DFT results

a short-circuited Mo(110)/wurtzite Al₀.₆₇Sc₀.₃₃N(0001)/Mo(110) capacitor (8 cation planes thick, ordered alloy with zigzag chains of the rarer cation, bcc Mo strained to fit the film, single domain, with 1/3 O added for each outermost cation at its top interface, polarized toward the top interface, at the interface that the polarization points toward) was studied in r2SCAN+rVV10 (remark: not checked against measurements; an interface reacted), where its interfacial separation (outermost film cations to first electrode plane) equals 2.88 Å, its intralayer buckling of the electrode's 1st layer equals 0.35 Å, its net Bader charge on the half of the electrode adjacent to the interface equals 0.97 e/nm², its mean N Bader charge (outermost N sites of the film) equals -2.15 e, its mean O Bader charge (outermost O sites of the film) equals -1.42 e and its signed distance from the film's outermost cation plane to its outermost nitrogen atom (outward positive) equals 1.73 Å.